DFT results

NiIr3 in I4/mmm by DFT (r2SCAN) -> formation enthalpy 0.0 eV/atom
rhombohedral YCd2Sc3Te8 in R-3m, no. 166 by r2SCAN+rVV10 -> formation enthalpy -1.2 eV/atom
tetragonal ordered TaGa2.5Al0.5 in P-4m2, no. 115 by r2SCAN+rVV10 -> formation enthalpy -0.3 eV/atom
AgBe2AlTe4 in Pmn21 by r2SCAN+rVV10 -> formation enthalpy -0.4 eV/atom
hexagonal PtW2N3 in P-6m2, no. 187 by DFT (r2SCAN) -> formation enthalpy -0.4 eV/atom
K5NaIn2NHS5 in P1 by DFT (r2SCAN) -> formation enthalpy -1.0 eV/atom
Na2Y2Cu(BO3)3 in Ima2 by DFT (r2SCAN) -> formation enthalpy -2.7 eV/atom
LaWB4 in Pbam by r2SCAN+rVV10 -> formation enthalpy -0.5 eV/atom
orthorhombic Mn2TiTe4 in Pnma, no. 62 by DFT (r2SCAN) -> formation enthalpy -0.6 eV/atom
Mg12Pt9Zn4 in F-43m by DFT (r2SCAN) -> formation enthalpy -0.7 eV/atom
Hf2Te3 in I-4m2 by rev-vdW-DF2 -> formation enthalpy -0.5 eV/atom
CuTi19N20 in Imma by DFT (r2SCAN) -> formation enthalpy -1.8 eV/atom
trigonal Sc15Mg6B18F2 in P31m, no. 157 by DFT (r2SCAN) -> formation enthalpy -0.8 eV/atom
SrBi2O4 in C2/m by r2SCAN+U -> formation enthalpy -1.9 eV/atom
TiC in P63/mmc by DFT (r2SCAN) -> formation enthalpy -0.8 eV/atom; vs expt.: TiC (cubic face-centered, Fm-3m): formation enthalpy = -43.9 kcal/mol, or -0.952 eV/atom
B20 CoSi in P213, no. 198 by DFT (r2SCAN) -> formation enthalpy -0.5 eV/atom; vs expt.: formation enthalpy = -100.4 kJ/mol (298 K)
tetragonal Sr2MgRuSi2 in P4/nmm, no. 129 by DFT-PBEsol -> formation enthalpy -0.5 eV/atom
orthorhombic Pd6AsS in Pmc21, no. 26 by hybrid DFT (HSE06) -> formation enthalpy -0.4 eV/atom
tetragonal ErScAl in I4/mmm, no. 139 by DFT (r2SCAN) -> formation enthalpy -0.3 eV/atom
tetragonal CaYGaGeO6 in I41/a, no. 88 by r2SCAN+rVV10 -> formation enthalpy -2.9 eV/atom
Zn8Be8Ge15RuN32 in P-4 by B3LYP -> formation enthalpy -0.3 eV/atom
orthorhombic VO2 in Pbca, no. 61 by DFT (r2SCAN) -> formation enthalpy -2.6 eV/atom; vs expt.: V2O4 (lenoblite): formation enthalpy = -1435 kJ/mol (298 K)
orthorhombic Al4PS2Br5 in Cmc21, no. 36 by r2SCAN+rVV10 -> formation enthalpy -1.1 eV/atom
orthorhombic Nb5MoC6 in Pmma, no. 51 by DFT (r2SCAN) -> formation enthalpy -0.5 eV/atom
triclinic LiSiSe2 in P-1, no. 2 by DFT (r2SCAN) -> formation enthalpy -0.8 eV/atom
Nd8TaO4(AsO4)7 in P1 by DFT (r2SCAN) -> formation enthalpy -2.7 eV/atom
monoclinic RbYHf2O6 in P21/m, no. 11 by r2SCAN+rVV10 -> formation enthalpy -3.6 eV/atom
wurtzite BeTe by DFT (r2SCAN) -> formation enthalpy -0.5 eV/atom
tetragonal Ta2Fe2Ru3 in I4/mmm, no. 139 by DFT (r2SCAN) -> formation enthalpy -0.2 eV/atom
rhombohedral MoB6O12 in R-3, no. 148 by r2SCAN+rVV10 -> formation enthalpy -2.4 eV/atom
monoclinic Ni4GaGe3 in Pm, no. 6 by DFT-PBEsol -> formation enthalpy -0.4 eV/atom
orthorhombic Sr2CoAlO5 in Ima2, no. 46 by DFT (r2SCAN) -> formation enthalpy -2.7 eV/atom